Crystal	System	Theory	Remark	Si 2p3/2 core-level binding energy (CLBE, from the surface's pre-adsorption vacuum level, aligned to one measured peak) [eV]	ΔE_B(Si 2p3/2) relative to the substrate line [eV]
β-Si3N4(0001) surface with 6.0 NH2 and 6.0 NH groups per nm²	Si atom (in a molecule with no bond to the surface; bonded to 3 O and C) of intact adsorbed Si(nPr)(OMe)3, surface coverage 0.67 nm⁻²	PBEsol ΔSCF on r2SCAN+rVV10 geometries	its lab check passed, but had no case like this	106.51	1.96
silanol-terminated α-quartz SiO2(0001) slab (geminal SiOH: 9.7 nm⁻²)	Si atom (bonded to 2 F, and to O of the surface) of intact adsorbed SiF2, surface coverage 0.70 nm⁻²	PBEsol ΔSCF on r2SCAN+rVV10 geometries	its lab check passed, but had no case like this	107.96	-0.48
pristine Si0.5Ge0.5(100) with buckled dimers in a p(2×2) arrangement	surface Si atom (bonded to Si and 2 Ge, and to Cl of the adsorbate; 0.6 Å below the adsorbate-free surface's top heavy atom) beside intact adsorbed AlMe2Cl, surface coverage 0.82 nm⁻²	HSE06 ΔSCF on r2SCAN+rVV10 geometries	its lab check passed, but had no case like this; one random arrangement of the alloy; at best metastable, as a reacted form is lower	104.90	0.68